{"compound": "bare Rh(111) surface", "system": "surface Rh atom (bonded to 9 Rh, and to C and Co of the adsorbate; 0.1 Å above the adsorbate-free surface's top heavy atom) beside the adsorbed product of the step CoCp(CO)2 → Co(C5H5)(CO)* + CO*, surface coverage 1.01 nm⁻²", "method": "r2SCAN on r2SCAN+rVV10 geometries", "remark": "the product may have lower forms", "Rh Bader charge (ground state) [e]": 0.00, "Bader charge on core-ionised Rh, counting the hole's positive charge [e]": -0.12}